Simulation summary

* Rh2CuV in Fm-3m: RPA@r²SCAN energy of formation -0.30 eV/atom
* trigonal Cd2MgSTe2 in #156: PET-MAD-S 1.6 (machine-learned potential) energy of formation -0.84 eV/atom
* orthorhombic As2SSc3 in #71: PET-OMAD-S (machine-learned potential) energy of formation -1.66 eV/atom
* tetragonal La2MgNTl in #123: AM05 energy of formation -0.78 eV/atom
* tetragonal AlAs5Ga2In2 in #119: PET-OMAD-S (machine-learned potential) energy of formation -0.28 eV/atom
* RbCsPtC2 in P3m1: LDA energy of formation -0.03 eV/atom
* trigonal Hg5Se2Te4Zn in #156: r²SCAN+rVV10 energy of formation -0.22 eV/atom
* triclinic BrCl5Li2Sn2 in #1: PBEsol energy of formation -1.35 eV/atom
* ZnAl2SiN4 in Pm: PET-MAD-S 1.6+D3(BJ) (machine-learned potential) energy of formation -1.31 eV/atom
* BaMg2AsSb in P3m1: PBEsol energy of formation -0.85 eV/atom
* tetragonal Al3Co2Ni in #123: PET-OMat-S (machine-learned potential) energy of formation -0.61 eV/atom
* rhombohedral Co2MnSn4 in #166: r2SCAN energy of formation 0.29 eV/atom
* hexagonal Ba2GeSnZn2 in #187: PBEsol+D3(BJ) (remark: doubtful: it includes the strain energy of another functional's geometry) energy of formation -0.49 eV/atom
* MnCr2S4 in P-1: PBEsol energy of formation -0.71 eV/atom
* orthorhombic AlSiTi in #63: PBEsol energy of formation -0.56 eV/atom
* orthorhombic AgBr4Cu2K in #23: PET-OMat-S (machine-learned potential) energy of formation -0.77 eV/atom